- VOF$_{2}$ (Imm2), isolated sheet, 2 layers thick: LDA+U EA 5.85 eV
- Pb3S2Se (Immm), (001) surface, 12.7 Å film: HSE06 EA 3.15 eV